We ran r2SCAN+rVV10 on a shorted capacitor of monoclinic (P21/c) Hf0.5Zr0.5O2 (001) between Ni(001) electrodes (8 cation planes thick, ordered alloy, clamped to the polar phase's lattice, twofold axis a along the polar phase's long axis, fcc Ni strained to fit the film, abrupt single-domain model, at the wider of its two interfaces) (remark: not checked against measurements) and found that its areal density of Zr(film)–Ni(electrode) contacts is 13.3 per nm², its shortest Zr(film)–Ni(electrode) distance is 2.81 Å and its average Zr(film)–Ni(electrode) contact distance is 3.22 Å.